Task: estimate the DFT-r2SCAN result for InPd5Sb (P4/mmm, no. 123).
Answer: cell volume per atom 17 Å³ per atom